Simulation summary

TM gives Rb2Au6SnSi (R3m) (remark: doubtful: the cell and its end members may not have kept one structure) an energy of mixing ΔE_mix (reference states: RbAu3Si and RbAu3Sn, both in space group R3m) of -9.000 meV per atom.